Simulation summary

Crystal & System & Method & Remark & Binding energy (positive if bound) relative to a free NH$_{2}$ radical, charge 0 before and after [eV] & Binding energy (bound if positive) w.r.t. the free NH$_{2}$ radical, p-type limit with E$_{F}$ at the VBM of GaN [eV] & ΔE$_{b}$ (positive if bound) vs. free •NH$_{2}$, E$_{F}$ = (E$_{VBM}$ + E$_{CBM}$)/2 of GaN [eV] \\
\hline
NH$_{2}$-treated Ga dangling bond (N3 back-bonded) near the Si$_{3}$N$_{4}$/GaN interface on the polar faces & 0.6 Å into the GaN from interface 1, the Ga face, (0001), of GaN against Si3N4 & HSE06 hybrid DFT & one site in one model; the site was built around H, so may be tight; a lower structure may be missing; the passivant also bonds to other atoms; its depth differs with its charge; not checked against measurements & 4.54 & 1.89 & 3.49 \\